First-principles data

| crystal | symmetry | case | theory | remark | result |
|---|---|---|---|---|---|
| ZrIr2Cu | P4/mmm | - | PET-OMat-S (machine-learned potential) | - | lowest optical phonon at the zone centre (negative if imaginary) 107.5 cm⁻¹ |
| BaAu2Te2 | I4/mmm | - | HSE06 | - | calculated smallest direct gap 0.900 eV |
| Ca2Cu3Sb | R-3m | keeping the Ca2Pd3Sb lattice | PBEsol | - | resistivity times mean free path, ρλ (along c) 10.28 10⁻¹⁶ Ω m² |
| Cd3HgZn2Te6 | Cm | - | HSE06 | - | mean distance from Te to its 4 nearest neighbours 2.783 Å |
| Ba2CdH6 | Fm-3m | - | evGW0@r2SCAN | - | calculated smallest direct gap 3.292 eV |
| Li4OBrI | I4mm | - | PBEsol | - | volume 16.4 Å³ per atom |
| WNbMo6 | Amm2 | - | PBEsol | - | lowest optical phonon at the zone centre (negative if imaginary) 146.1 cm⁻¹; electron-phonon coupling constant λ 0.318; electrons' mean free path at 300 K 15.73 nm |
| Ni2STe | P-4m2 | - | r2SCAN | - | volume 18.5 Å³ per atom |
| Nb11Ru | Immm | - | r2SCAN | - | volume 17.5 Å³ per atom |
| YBr2Cl | P1 | - | r2SCAN+D3(BJ) | - | hole mass (harmonic mean over directions) 1.336 m_e |
| WTe3Se8 | R-3m | - | rVV10 | without LO-TO splitting | top optical phonon 195 cm⁻¹ |
| FeMn4 | I4/m | - | SevenNet-0 (machine-learned potential) | not the ground state; without LO-TO splitting | top optical phonon 265 cm⁻¹ |